First-principles data

Ta$_{2}$YLaO$_{8}$ [#5], (001) plane strained biaxially by +0.75% | PBE | unit-cell parameter a 7.219 Å | cell length b 11.41 Å | unit-cell edge length c 5.157 Å | ρ$_{calc}$ 7.399 g/cc | average nearest-neighbor distance 1.982 Å | shortest bond length from O to its first coordination sphere 1.868 Å
In$_{2}$ZnY$_{2}$Li [#187] | PET-OMat-S (machine-learned potential) | Hill shear modulus 29.23 GPa | E$_{VRH}$ 73.94 GPa | elastic stiffness coefficient c$_{11}$ 101.5 GPa | elastic stiffness coefficient c$_{12}$ 29.21 GPa | elastic stiffness coefficient c$_{13}$ 39.09 GPa | elastic stiffness coefficient c$_{33}$ 62.26 GPa
Fe$_{4}$Ni$_{3}$ [#12] | PBEsol | wavenumber of the lowest-lying optical phonon at the Brillouin zone centre (negative if imaginary) -67.56 cm-1
AlBAs$_{2}$ [#38] | PBE+D3(BJ) | ρ$_{calc}$ 3.875 g/cc | average nearest-neighbor distance 2.088 Å | unit-cell parameter a 6.640 Å | cell length b 3.644 Å | unit-cell edge length c 19.93 Å | mean distance between the As site and its first-shell neighbors 2.085 Å
TiWS$_{3}$Se, 2D form | GFN1-xTB (tight binding) | DOS within ~0.2 eV of E$_{F}$ 0.485 states/eV per atom
MgFBr [#194], uniaxial ε_[1$\bar{1}$00] = +2.4%, ε$_{⊥}$ = 0 | r2SCAN | computed bandgap energy 4.54 eV
Ga2BN2Sb [P3m1] | rev-vdW-DF2 | mean atomic volume 14.1 A^3/atom
Ga$_{6}$PAs$_{5}$ [#8] | r2SCAN+D3(BJ) | computed bandgap energy 0.89 eV
4H-carborundum, (0001) in-plane biaxial strain of +3%, no out-of-plane cell relaxation | TASK | computed min. direct gap 4.174 eV; vs experimental value: unstrained SiC (3C, F-43m): smallest direct gap 6.0 eV (298 K)
ReO3-type tungstia, -1% axial strain in the [110] direction | PBE (remark: without LO-TO splitting) | maximum zone-center phonon frequency (no LO-TO splitting) 566 cm-1
Mo4SSeTe6 [#6], uniaxial ε_[010] = +1.5%, ε⊥ = 0 | rev-vdW-DF2 | average nearest-neighbor distance 2.608 Å | shortest bond length from S to its first coordination sphere 2.415 Å | maximum first-shell S–neighbour separation r$_{max}$ 2.451 Å
Sn2PbSi [Pmm2], +0.75% biaxial strain in the (001) plane | PBE (remark: doubtful) | DOS within ~0.2 eV of E$_{F}$ 0.138 states/eV per atom